Computed values

The (110) surface of RuPtNiAl3 (P4mm) (4.3 Å film) was studied in HISS (remark: doubtful: it includes the strain energy of another functional's geometry), where its E_surf equals 2.08 J/m².
Within DFT-HSE06, the (001) surface plane of HfZr2Cr2N5 (C2/m) (9.8 Å film) (remark: doubtful: it includes the strain energy of another functional's geometry) is found to have an E_surf of 1.56 J/m².
The (010) surface plane of Ir3B2 (Fdd2) (12.0 Å film) was studied in BEEF-vdW (remark: doubtful: it includes the strain energy of another functional's geometry), where its E_surf equals 2.58 J/m².
The (110) surface plane of Rh3CoGa4 (P4/mmm) (4.2 Å film) was studied in PBEsol+SOC (remark: doubtful: it includes the strain energy of another functional's geometry), where its E_surf equals 1.77 J/m².
The (110) surface plane of monoclinic GdNbO4 (9.6 Å film) was studied in DFT-PBEsol, where its E_surf equals 1.08 J/m².
The (100) surface plane of Ta8Sn (I4/mmm) (19.6 Å film) was studied in DFT-HSE06 (remark: doubtful: it includes the strain energy of another functional's geometry), where its E_surf equals 3.17 J/m².
Within DFT (LDA), the (110) surface plane of Ti4FePd3 (P4/mmm) (10.0 Å film) (remark: doubtful: it includes the strain energy of another functional's geometry) is found to have an E_surf of 2.33 J/m².
Within EAM (force field), the (100) surface plane of MgAgCu2 (I-4m2) (5.8 Å film) is found to have an E_surf of 0.98 J/m².
The (001) surface of Rh8Sn (I4/mmm) (3.8 Å film) was studied in DFT-r2SCAN, where its E_surf equals 2.24 J/m².
Within GAM, the (100) surface plane of SrPtGa3 (Cmcm) (6.3 Å film) (remark: doubtful: it includes the strain energy of another functional's geometry) is found to have an E_surf of 0.71 J/m².
The (110) surface plane of NbRu5Si4 (P4/mmm) (8.2 Å film) was studied in DFT-PBEsol, where its E_surf equals 2.27 J/m².
The (100) surface of AgTl3Te2 (P21/c) (9.9 Å film) was studied in PET-OMAD-S (machine-learned potential), where its E_surf equals 0.25 J/m².